Formula, Space group, Theory, Bulk modulus B [GPa]
Sc7Ga(AsO4)8, C2/m, DFT (r2SCAN), 89